Calculated properties

* potassium pentadecaphosphide (KP15) [P-1]: r²SCAN+rVV10 conduction-band mass along the layers 0.90 m_0, electron DOS effective mass 1.1 m_0, effective density of states for electrons at T = 300 K 3e+19 cm^-3, energy separation to the next conduction band 0.15 eV, hole eff. mass 3.5 m_0, hole effective mass parallel to the layers 2.7 m_0
* Hg3Te2Br2 [I2_13]: r²SCAN+rVV10 electric field gradient V_zz at Te -12.9 ×10²¹ V/m², asymmetry parameter η of the Te EFG tensor 0.00, electric field gradient V_zz at Br -7.71 ×10²¹ V/m², asymmetry parameter η of the Br EFG tensor 0.00, Br quadrupolar coupling magnitude 57.5 MHz, frequency of the uppermost Br NQR line 28.8 MHz
* Ni4Rh2Cu3 [C2/m]: r²SCAN Drude plasma frequency 4.55 eV, rms Fermi velocity ⟨v_F²⟩^(1/2) 3.12 ×10⁵ m/s, ρλ 10.4 ×10⁻¹⁶ Ω m², minimum plasma frequency 4.23 eV, ω_p,max 4.86 eV, best-axis ρλ 9.79 ×10⁻¹⁶ Ω m²
* CrTeSe4 [C2/m]: r²SCAN+rVV10 Pugh's ratio B/G 1.56, longitudinal sound velocity v_L 3.35 km/s, shear-wave speed c_s 1.97 km/s, mean acoustic wave velocity 2.18 km/s, Debye temp. 224 K, κ_L,min 0.48 W m⁻¹ K⁻¹